Calculated properties

Compound & Space group & Functional & Total magnetic moment per atom [μ_B/atom] \\
\hline
tetragonal Pb2CuBS4 & I-4, #82 & DFT-r2SCAN & 0.00 \\
orthorhombic MgAl2As2Te & Cmc2_1, #36 & DFT-r2SCAN & 0.00 \\
rhombohedral Y4Te3S3 & R3m, #160 & HSE06+D3 & 0.00 \\
YIn2O2 & P-3m1 & DFT-r2SCAN & 0.00 \\